Simulation summary

| crystal | symmetry | system | theory | ΔE_f [eV per atom] |
|---|---|---|---|---|
| YCuAs₂ | P4/nmm | NM calculation | DFT-r2SCAN | -0.93 |